Computed values

Pca2_1 Hf0.5Zr0.5O2 (101) slab in vacuum (8 cation layers), polar axis c, Hf and Zr in alternate planes, 1×2 cell, with 1 × (O²⁻ added on the positive face and O²⁻ taken off on the negative face) per 74 Å² cell by one-shot HSE06 on r2SCAN+rVV10 orbitals and geometries (remark: not checked against measurements) => E_surf (mean of both faces) 1.69 J m-2, ΔE_tot w.r.t. the bulk P21/c phase 549.9 meV per cation, bulk energy of the parent phase with respect to monoclinic P21/c bulk 66.1 meV per cation
a free-standing (001) film of 6 cation layers cut from α-PbO2-type (Pbcn) SnO2, indexed on a 4.7 × 5.7 × 5.2 Å cell, 2×1 cell, with 3 HF taken up on each face per 54 Å² cell by one-shot HSE06 on r2SCAN+rVV10 orbitals and geometries (remark: not checked against measurements) => E_surf (mean of both faces, relative to the crystal and free HF at 0 K) -0.09 J m-2, energy relative to bulk rutile (P42/mnm) and isolated HF at 0 K 34.3 meV per cation, bulk energy difference ΔE (parent crystal minus P42/mnm rutile) 59.5 meV per cation, ΔE_ads per HF vs. the bare slab (exothermic if negative) -1.852 eV
freestanding (001)-oriented antipolar Pbca ZrO2 thin film with a thickness of 6 cation layers, indexed on a 10.1 × 5.3 × 5.1 Å cell, bare by r2SCAN+rVV10 (remark: not checked against measurements; it may have no barrier to the lower form; only metastable) => E_surf (mean of both faces) 2.02 J m-2, ΔE_tot w.r.t. the bulk P21/c phase 578.5 meV per cation, relative energy (vs. this slab's lowest-energy structure found) 59 meV per cation, abs(E_vac(top face) − E_vac(bottom face)) 0.00 eV